Calculated properties

DFT-PBEsol run on orthorhombic Ga4SnSiO10 in Amm2, N dopant on an O site (site 2 of 6), 5% N-doped finished: M_tot per cell = 1 μB, highest spin moment of any atom = 0.531 μB